Computed values

a free-standing (101) film of 6 cation layers cut from tetragonal (P42/nmc) ZrO2, indexed on a 3.6 × 3.6 × 5.2 Å cell, bare, doped with 2 Y for Zr and 1 O vacancy per 45 Å² cell, dopants in the middle layers; one-shot HSE06 on r2SCAN+rVV10 orbitals and geometries (remark: not checked against measurements; the doped film is only metastable); energy of solution of cubic bixbyite Y₂O₃ with formation of monoclinic ZrO₂ -0.179 eV per Y
freestanding HfO₂ membrane with (001) faces and 6 cation layers, derived from the monoclinic P21/c polymorph, 2×1 cell, bare, doped with 2 Y for Hf and 1 O vacancy per 53 Å² cell, dopants in the outermost cation layer; r2SCAN+rVV10 (remark: not checked against measurements); energy of solution of cubic bixbyite Y₂O₃ with formation of monoclinic HfO₂ -0.300 eV per Y; change in vacuum-level discontinuity on dopant incorporation (surface near the dopants minus remote surface) -0.71 eV
unsupported (001) nanosheet comprising 6 cationic layers of orthorhombic Pca21-Hf₀.₅Zr₀.₅O₂, polar axis c, Hf and Zr in alternate planes, 1×2 cell, with 2 × (OH⁻ added on the positive face and H⁺ added on the negative face), doped with 2 Y for Hf and 1 O vacancy per 53 Å² cell, dopants in the outermost cation layer at the polarization's positive face; PBEsol on r2SCAN+rVV10 geometries (remark: not checked against measurements; includes a lasting rearrangement of the host); energy of solution of cubic bixbyite Y₂O₃ with formation of monoclinic HfO₂ -0.261 eV per Y